First-principles data

orthorhombic CsYZnTe3 in Cmcm, at 300 kelvin by r2SCAN+rVV10 => phonon frequency at which cumulative κ_lat reaches 50% of the total 36 1/cm, phonon frequency at which cumulative κ_lat reaches 90% of the total 111 1/cm
tetragonal W5Si3 in I4/mcm, at 300 kelvin by r²SCAN => phonon frequency at which cumulative κ_lat reaches 50% of the total 74 1/cm, phonon frequency at which cumulative κ_lat reaches 90% of the total 169 1/cm
triclinic Ba2NiTe4O10Cl2 in P-1, at 300 kelvin by r2SCAN+U => phonon frequency at which cumulative κ_lat reaches 50% of the total 37 1/cm, phonon frequency at which cumulative κ_lat reaches 90% of the total 248 1/cm
CaMgGe2O6 in C2/c, at 300 K by r²SCAN => phonon frequency at which cumulative κ_lat reaches 50% of the total 85 1/cm, phonon frequency at which cumulative κ_lat reaches 90% of the total 284 1/cm
monoclinic K3GeSe3 in C2/m, at 300 kelvin by r2SCAN+rVV10 => phonon frequency at which cumulative κ_lat reaches 50% of the total 29 1/cm, phonon frequency at which cumulative κ_lat reaches 90% of the total 113 1/cm
A15 Mo3Sn in Pm-3n, at 600 kelvin by r²SCAN => phonon frequency at which cumulative κ_lat reaches 50% of the total 106 1/cm, phonon frequency at which cumulative κ_lat reaches 90% of the total 199 1/cm
Ba2GeSe4 in Ama2, at 600 K by r2SCAN+rVV10 => phonon frequency at which cumulative κ_lat reaches 50% of the total 25 1/cm, phonon frequency at which cumulative κ_lat reaches 90% of the total 104 1/cm
orthorhombic Cu2SiSe3 in Cmc21, at 600 kelvin by r²SCAN => phonon frequency at which cumulative κ_lat reaches 50% of the total 30 1/cm, phonon frequency at which cumulative κ_lat reaches 90% of the total 60 1/cm
tetragonal ordered AlSb0.5As0.5 in I-42d, at 300 kelvin by r2SCAN+rVV10 => phonon frequency at which cumulative κ_lat reaches 50% of the total 52 1/cm, phonon frequency at which cumulative κ_lat reaches 90% of the total 107 1/cm
Rb2PdF6 in P63mc, at 300 K by r²SCAN => phonon frequency at which cumulative κ_lat reaches 50% of the total 40 1/cm, phonon frequency at which cumulative κ_lat reaches 90% of the total 71 1/cm
vacancy-ordered double perovskite Cs2PtBr6, at 300 kelvin by r2SCAN+rVV10 => phonon frequency at which cumulative κ_lat reaches 50% of the total 26 1/cm, phonon frequency at which cumulative κ_lat reaches 90% of the total 45 1/cm
BiGaO3 in Pmc21, at 300 K by r²SCAN => phonon frequency at which cumulative κ_lat reaches 50% of the total 51 1/cm, phonon frequency at which cumulative κ_lat reaches 90% of the total 286 1/cm
trigonal FeAlTeO6 in P-31c, at 600 kelvin by r2SCAN+U => phonon frequency at which cumulative κ_lat reaches 50% of the total 99 1/cm, phonon frequency at which cumulative κ_lat reaches 90% of the total 312 1/cm
δ1-LiZnPO4, at 300 kelvin by r²SCAN => phonon frequency at which cumulative κ_lat reaches 50% of the total 48 1/cm, phonon frequency at which cumulative κ_lat reaches 90% of the total 91 1/cm
rhombohedral RbScS2 in R-3m, at 300 kelvin by r²SCAN => phonon frequency at which cumulative κ_lat reaches 50% of the total 61 1/cm, phonon frequency at which cumulative κ_lat reaches 90% of the total 215 1/cm
orthorhombic RbDy(SO4)2 in Pnna, at 600 kelvin by r²SCAN => phonon frequency at which cumulative κ_lat reaches 50% of the total 48 1/cm, phonon frequency at which cumulative κ_lat reaches 90% of the total 153 1/cm
half-Heusler HfCoSb in F-43m, at 600 kelvin by r²SCAN => phonon frequency at which cumulative κ_lat reaches 50% of the total 84 1/cm, phonon frequency at which cumulative κ_lat reaches 90% of the total 166 1/cm
MgB4 in Pnma, at 300 K by r²SCAN => phonon frequency at which cumulative κ_lat reaches 50% of the total 153 1/cm, phonon frequency at which cumulative κ_lat reaches 90% of the total 463 1/cm
monoclinic Ba8V7O22 in C2/m, at 600 kelvin by r2SCAN+U => phonon frequency at which cumulative κ_lat reaches 50% of the total 51 1/cm, phonon frequency at which cumulative κ_lat reaches 90% of the total 356 1/cm
La3GaO6 in Cmc21, at 300 K by r²SCAN => phonon frequency at which cumulative κ_lat reaches 50% of the total 44 1/cm, phonon frequency at which cumulative κ_lat reaches 90% of the total 132 1/cm
CuAs2O6 in C2/m, at 600 K by r²SCAN => phonon frequency at which cumulative κ_lat reaches 50% of the total 90 1/cm, phonon frequency at which cumulative κ_lat reaches 90% of the total 346 1/cm
trigonal HgSbP in P3m1, at 300 kelvin by r2SCAN+rVV10 => phonon frequency at which cumulative κ_lat reaches 50% of the total 41 1/cm, phonon frequency at which cumulative κ_lat reaches 90% of the total 216 1/cm
orthorhombic CaAgSb in Pnma, at 300 kelvin by r²SCAN => phonon frequency at which cumulative κ_lat reaches 50% of the total 29 1/cm, phonon frequency at which cumulative κ_lat reaches 90% of the total 161 1/cm
orthorhombic RbBe2PH2 in Cmcm, at 600 kelvin by r²SCAN => phonon frequency at which cumulative κ_lat reaches 50% of the total 156 1/cm, phonon frequency at which cumulative κ_lat reaches 90% of the total 561 1/cm
triclinic AuIn3O6 in P-1, at 300 kelvin by r²SCAN => phonon frequency at which cumulative κ_lat reaches 50% of the total 57 1/cm, phonon frequency at which cumulative κ_lat reaches 90% of the total 171 1/cm
tetragonal Ca2Mg2As2O in I4/mmm, at 600 kelvin by r²SCAN => phonon frequency at which cumulative κ_lat reaches 50% of the total 91 1/cm, phonon frequency at which cumulative κ_lat reaches 90% of the total 193 1/cm
NdGaO3 in Pnma, at 300 K by r²SCAN => phonon frequency at which cumulative κ_lat reaches 50% of the total 64 1/cm, phonon frequency at which cumulative κ_lat reaches 90% of the total 232 1/cm
orthorhombic Y2ZrO5 in Pnma, at 600 kelvin by r²SCAN => phonon frequency at which cumulative κ_lat reaches 50% of the total 81 1/cm, phonon frequency at which cumulative κ_lat reaches 90% of the total 216 1/cm
hexagonal BaSn3O4 in P-62c, at 300 kelvin by r²SCAN => phonon frequency at which cumulative κ_lat reaches 50% of the total 35 1/cm, phonon frequency at which cumulative κ_lat reaches 90% of the total 118 1/cm
cubic Co2PtS4 in Fd-3m, at 300 kelvin by r²SCAN => phonon frequency at which cumulative κ_lat reaches 50% of the total 53 1/cm, phonon frequency at which cumulative κ_lat reaches 90% of the total 192 1/cm
tetragonal Rb2UO4 in I4/mmm, at 600 kelvin by r²SCAN => phonon frequency at which cumulative κ_lat reaches 50% of the total 61 1/cm, phonon frequency at which cumulative κ_lat reaches 90% of the total 514 1/cm
orthorhombic ZrTe5 in Cmcm, at 300 kelvin by r2SCAN+rVV10 => phonon frequency at which cumulative κ_lat reaches 50% of the total 35 1/cm, phonon frequency at which cumulative κ_lat reaches 90% of the total 94 1/cm